Computed values

La₃SI₇ (P3m1, #156) by r²SCAN+rVV10 -> magnitude of e²qQ/h at the S site 1.14 MHz, max. NQR freq. (S) 0.570 MHz
K₂NiF₅ (P4/mmm, #123) by r²SCAN+U -> magnitude of e²qQ/h at the Ni site 42.0 MHz, max. NQR freq. (Ni) 21.0 MHz